CsH2PO4 (P21/m) was studied in HSE06@PBE, where its computed band-gap energy equals 6.87 eV.

Within r²SCAN+rVV10, hexagonal WN (#186) (constrained to the NbN lattice) is found to have a computed band-gap energy of 0.00 eV.